Simulation summary

| formula | method | remark | result |
|---|---|---|---|
| P-42m AgIn5Se8(001) on I41/amd BaCu2O2(001) | r²SCAN+rVV10 | - | work of separation 0.899 J m-2; shortest nearest-neighbor distance across the interface 2.20 Å; interface dipole Δ 0.918 eV |
| hexagonal Al5C3N (0001) covered by orthorhombic Cr3C2 (100) | r²SCAN+rVV10 with HSE06 band edges | this method failed a lab check: a barrier's change between two metals on one substrate | n-type Schottky barrier height 0.575 eV; p-type Schottky barrier height 1.73 eV |
| tetragonal Cu2HgSiTe4 (001) grown on cuprite Cu2O (110), lattice match 2 | r²SCAN+rVV10 with HSE06 band edges | - | valence-band edge of the film above that of the substrate 0.179 eV; conduction-band edge of the film above that of the substrate -1.08 eV |
| Al (111) coating on AlF3 (11−20) | r²SCAN+rVV10 | this method failed a lab check: a work of adhesion's change between two substrates | work of separation 0.200 J m-2; W_adh (upper limit 2 × metal surface energy) 0.198 J m-2; equilibrium contact angle 144 deg |